{"compound": "Cu", "space_group": "Fm-3m", "system": "randomly placed As atoms on Cu sites, 12.0 per 100 lattice sites, atoms at rest, averaged over directions", "method": "r2SCAN + Kubo-Greenwood on PBEsol geometries", "residual resistivity [μΩ cm]": 60.1, "residual resistivity per defect concentration [μΩ cm per % of sites]": 5.0}
{"compound": "the reaction CH3OH* → CH2OH* + H* on Ru(0001) precovered with 1.3 hfac per nm²", "system": "1.59 nm² cell, hfac: hexafluoroacetylacetonate", "method": "RPBE//rev-vdW-DF2", "remark": "the clean surface's cell may differ in width", "energy of the transition state less that on the clean surface, both relative to the gas [eV]": -0.10}
{"compound": "a-In–Ga–Zn–O with cation ratio In:Ga:Zn = 1:3:6", "system": "In atom (neighbours O at 2.10, 2.13, 2.17 and 2.20 Å; H at 1.87 Å; nearest metal Ga at 3.24 Å; 1.86 Å from the defect) at an O vacancy holding one H (charge +1; as H on metal; the missing O was bonded to 3 In and 1 Zn; nearest metals In at 2.2 Å, In at 2.5 Å, Zn at 2.5 Å, In at 2.5 Å and In at 3.0 Å)", "method": "r2SCAN ΔSCF", "remark": "not checked against measurements; a learned potential made the glass; without the cell's charged background, about 0.2 eV higher per unit of positive charge", "core-level In 3d binding-energy shift (relative to its element's mean in the defect-free film) [eV]": 0.35}
{"compound": "hexagonal CdS", "system": "Bi substituting for S, under the most favourable growth conditions for the dopant, Δμ_Bi = 0 eV and Δμ_S = -1.57 eV relative to the elemental phases", "method": "r2SCAN+rVV10 with HSE06 band edges", "remark": "not checked against measurements", "formation energy with Fermi level at valence band top (charge +2) [eV]": 0.36, "formation energy with Fermi level at valence band top (charge +1) [eV]": 0.83, "formation energy with Fermi level at valence band top (charge 0) [eV]": 1.77, "formation energy with Fermi level at valence band top (charge -1) [eV]": 3.23, "formation energy with Fermi level in mid gap [eV]": 1.77}
{"compound": "the reaction Ni(EtCp)2(g) + H2(g) + 2 SiH4(g) → NiSi2(s) + 7 C2H4(g)", "method": "ωB97M-V with measured sublimation enthalpies and rev-vdW-DF2's formation energy of the solid", "remark": "this method missed its lab check", "reaction enthalpy at 298 K [eV]": 0.06}
{"compound": "O vacancy decorated with 2 H atoms near the amorphous HfO2/amorphous SiO2 interface", "system": "2.7 Å from interface 1 on the amorphous HfO2 side", "method": "DFT-HSE06", "remark": "one site in one model", "net spin moment (charge state -2) [μB]": 0.00}
{"compound": "hydroxylated monoclinic HfO2 (-111) facet with 2.3 terminal OH and 2.3 μ-OH groups per nm²", "system": "surface O atom (bonded to 2 Hf, and to Ta of the adsorbate; 0.6 Å below the adsorbate-free surface's top heavy atom) beside the adsorbed product of the step O-H* + Ta(NMe2)5 → O-Ta(NMe2)4* + HNMe2, surface coverage 0.76 nm⁻²", "method": "r2SCAN on r2SCAN+rVV10 geometries", "remark": "the product may have lower forms", "Bader charge of O (ground state) [e]": -1.26, "Bader charge of O (with the core hole, counting its charge) [e]": -0.78}
{"compound": "zinc-blende ZnSe", "space_group": "F-43m", "system": "C on Se's site, charge -2, no free-carrier scattering, 1e20 defects/cm³", "method": "HSE06 (partly with r2SCAN force constants) + T-matrix and Boltzmann transport", "remark": "the same calculation in r2SCAN missed its lab check on dopants that give free carriers; the defect's scattering is probably a little low", "lattice thermal conductivity at 200 K [W/(m K)]": 19.3, "lattice thermal conductivity at 400 K [W/(m K)]": 10.0, "lattice thermal conductivity at 600 K [W/(m K)]": 6.54}
{"compound": "bare W(110) surface", "system": "ordered monolayer of the carboxylic acid C7H5F9O2 (R-COOH → RCOO* + ½ H2, R = 1H,1H,2H,2H-perfluorohexyl), coverage 3.54 molecules nm⁻², 1 per surface cell", "method": "BEEF-vdW on rev-vdW-DF2 geometries", "remark": "not checked against measurements", "work function of the uncoated surface [eV]": 5.06}
{"compound": "amorphous In-Zn oxide (In:Zn = 1:2)", "system": "O atom (bonded to 1 In and 3 Zn; 2.92 Å from the defect) at interstitial H (charge -1; as a hydroxyl; nearest metals Zn at 2.5 Å, Zn at 2.5 Å, In at 2.7 Å, In at 2.9 Å and Zn at 3.0 Å)", "method": "DFT-r2SCAN", "remark": "such values missed their lab check; a learned potential made the glass; it may ionize in a larger cell; metals trap two of the electrons, and in HSE06 such forms are almost never as stable as charge +1; includes a lasting rearrangement of the glass", "quadrupole coupling C_Q of ¹⁷O [MHz]": 3.11, "field-gradient asymmetry η": 0.89}
{"compound": "O2_i molecule in a-In-Ga-Zn-O at an In:Ga:Zn atomic ratio of 3:1:1", "system": "averaged over sites neighbouring voids", "method": "DFT-HSE06", "remark": "a learned potential made the glass; not checked against measurements, and a related check on crystals missed", "transition level below conduction band (-1/-2) [eV]": 0.10}
{"compound": "NiSi(010) (clean surface, Pnma indexing, b = shortest axis)", "system": "F atom (bonded to S, and to Ni of the surface) of intact adsorbed SF4, surface coverage 0.89 nm⁻²", "method": "RPBE ΔSCF on r2SCAN+rVV10 geometries", "remark": "its lab check passed, but had no case like this; the thin slab distorts; the surface is metastable, as it has a lower form; at best metastable, as a reacted form is lower", "core-level F 1s binding energy (from the Fermi level, calibrated to one measured line) [eV]": 683.83}
{"compound": "low-cristobalite SiO2(101) with 4.9 single silanol groups per square nanometre", "system": "reaction O-Co(iPr-amd)* + HCOOH → O-Co(O2CH)* + HiPr-amd (co-reactant's ligand exchange; following O-H* + Co(iPr-amd)2 → O-Co(iPr-amd)* + HiPr-amd; the grafted Co is bonded to one O and one OH of the surface; iPr-amd = N,N'-diisopropylacetamidinato), in-plane supercell area 1.63 nm²", "method": "r2SCAN+rVV10", "remark": "not checked against measurements; the reference surface isn't in its lowest form; the reference surface relaxed to a lower form", "adsorption energy before reaction (negative if bound) [eV]": -0.75, "reaction energy (from the separated reactants to the separated products) [eV]": 0.26, "reaction energy (from the separated reactants to the separated products, at the best site found) [eV]": 0.04, "reaction energy (from the separated reactants to the adsorbed products, before desorption) [eV]": -1.48, "desorption energy of the gaseous product [eV]": 1.74}
{"compound": "InGaZnO4 quenched into the amorphous state at 3 K ps⁻¹", "system": "O atom (of a hydroxyl; neighbours Zn at 2.00 Å (which has 3 O), In at 2.08 Å (6 O); H at 0.967 Å; 0.97 Å from the defect) at interstitial H (charge -1; as a hydroxyl; nearest metals Zn at 2.5 Å, In at 2.5 Å, Zn at 2.5 Å, In at 2.6 Å and Zn at 2.6 Å)", "method": "LAK on r2SCAN geometries", "remark": "such values missed their lab check; a learned potential made the glass; it may ionize in a larger cell; metals trap two of the electrons, and in HSE06 such forms are almost never as stable as charge +1; includes a lasting rearrangement of the glass; the sign means little, as η is near 1", "quadrupole coupling C_Q of ¹⁷O [MHz]": -6.66, "field-gradient asymmetry η": 0.90}
{"compound": "SiO2 with an underlying Si3N4 layer", "system": "N atom (bonded to 3 Si at 1.71 to 1.76 Å; 6.6 Å from the defect's centre; 2.9 Å into the amorphous Si3N4 from the interface) at interstitial O (charge -2; 0.8 Å into the amorphous SiO2 from the interface) in a stack", "method": "PBEsol ΔSCF on HSE06 geometries", "remark": "atoms' shifts narrowly missed their lab check; one small model of the interface; atoms move off their sites", "final-state (screening) part of the N 1s shift (relative to the mean line inside the amorphous Si3N4 without the defect) [eV]": 0.19}
{"compound": "Ge on Si's site near the interface of HfO2/SiO2 on Si(001)", "system": "amorphous HfO2 side of the first SiO2/HfO2 boundary, interface 2, depth 0.2 Å, site coordinated to 4 O", "method": "DFT-HSE06", "remark": "one site in one model", "net spin moment (charge state 0) [μB]": 0.00, "length of the Ge atom's shortest bond, to O (charge state 0) [Å]": 1.677, "intrinsic atomic orbital (IAO) charge of the Ge atom (charge state 0) [e]": 1.60}
{"compound": "parallel bilayer of Bi2SeTe2 in AbCaB AbCaB stacking", "system": "site order: bottom to top, uppercase = anion", "method": "HSE06 on r2SCAN+rVV10 geometries", "remark": "not checked against measurements", "valence band maximum relative to the vacuum above (at 0.08 of the way from Γ to K) [eV]": -5.577, "share of the valence band maximum on layer 1 from the bottom [%]": 50, "share of the valence band maximum on layer 2 from the bottom [%]": 50, "conduction band minimum relative to the vacuum above (at Γ) [eV]": -4.487, "share of the conduction band minimum on layer 1 from the bottom [%]": 50, "share of the conduction band minimum on layer 2 from the bottom [%]": 50}
{"compound": "layered hexagonal phase of AlN containing gallium at 12.5% and lanthanum at 12.5% of the cation sites, constrained to stay flat", "system": "fully relaxed Al36Ga6La6N48 supercell, one special quasi-random structure", "method": "r2SCAN+rVV10", "effective coordination number of N": 3.7, "mean bond length of N [Å]": 1.945}
{"compound": "diamond-cubic Ge", "system": "C-vacancy complex, at the measured lattice, charge -1, spin 1/2, about Cs symmetry, nucleus: C with 3 Ge at 1.99 to 2.00 Å, part of the defect and with the most spin", "method": "DFT-HSE06", "remark": "sensitive to the k-mesh", "isotropic ¹³C hyperfine coupling a [MHz]": 98.3, "axial ¹³C hyperfine coupling b (A∥ = a + 2b) [MHz]": 53.4, "net spin on the atom (in its Voronoi cell) [electrons]": 0.623, "net s spin on the atom (in its PAW sphere) [electrons]": 0.024, "net p spin on the atom (in its PAW sphere) [electrons]": 0.308}
{"compound": "a-In–Ga–Zn–O with cation ratio In:Ga:Zn = 3:2:1", "system": "O atom (neighbours Ga at 1.83 Å (which has 3 O), Ga at 1.88 Å (4 O), Zn at 2.01 Å (4 O); 1.74 Å from the defect) at an O vacancy (charge 0; the missing O was bonded to 1 In, 1 Ga and 1 Zn; nearest metals Zn at 2.1 Å, In at 2.3 Å, Ga at 2.5 Å, Ga at 2.6 Å and Zn at 3.2 Å)", "method": "r2SCAN with a full core hole", "remark": "such values missed their lab check; a learned potential made the glass", "shift of the onset of the O K-edge absorption (relative to the same atom without the defect) [eV]": -0.43, "shift of the centroid of the O K-edge absorption (relative to the same atom without the defect) [eV]": 0.92}
{"compound": "isolated MgO(100) slab of 7 cation planes built from the B1 (Fm-3m) phase", "system": "1 Ca_Mg in a bare 3×3 cell of 79 Å², dopants in the first subsurface cation layer", "method": "r2SCAN+rVV10", "remark": "not checked against measurements", "mean change on doping in the bond vectors of cation layer 7 (counted from the face near the dopants) [Å]": 0.00}
{"compound": "Al2Pt", "space_group": "#225", "system": "La substituting for Al", "method": "RPBE on r2SCAN geometries", "remark": "not checked against measurements; may not be converged with the cell's size", "solution energy (against bulk La and bulk Al) [eV]": 1.32}
{"compound": "amorphous In-Ga-Zn oxide (In:Ga:Zn = 1:1:4)", "system": "Zn atom (bonded to 4 O; 3.84 Å from the defect) at an O vacancy (charge 0; the missing O was bonded to 1 In, 1 Ga and 2 Zn; nearest metals Ga at 1.6 Å, Zn at 1.7 Å, In at 2.1 Å, Zn at 2.6 Å and Ga at 3.3 Å)", "method": "HSE06 on r2SCAN geometries", "remark": "such values missed their lab check; a learned potential made the glass", "quadrupole coupling C_Q of ⁶⁷Zn [MHz]": -26.6}
{"compound": "O vacancy with added F near the Al2O3/As-terminated GaAs(001) interface", "system": "in amorphous Al2O3, 1.8 Å from interface 1, where the upper (001) face of GaAs, terminated by As, meets Al2O3", "method": "DFT-HSE06", "remark": "one site in one model", "net spin moment (charge state +1) [μB]": 0.00, "length of the F atom's shortest bond, to Al (charge state +1) [Å]": 1.746, "intrinsic atomic orbital (IAO) charge of the F atom (charge state +1) [e]": -0.48}